Crystal  Space group  Case  Method  Remark  Result
Ga6Te2SSe3  P321  -  PBE+D3(BJ)  -  heat of formation -0.50 eV/atom
InGaSSe  R3m  2D form, thickness of 3 layers  PBE+D3(BJ)  doubtful  hole effective mass m_h* harmonically averaged over directions 2.689 m₀
InSbTe3  R3m  neutral antisite tellurium on the indium sublattice, vs. pure elements, 35 atoms/cell  PBE+D3(BJ)  -  formation energy E_f 0.82 eV
Ta4CN  P-3m1  Nb substituting for Ta (next to 3 C), 1 in 16  PBEsol  -  electronic density of states near the Fermi level (within about 0.4 eV) 0.356 states/eV per atom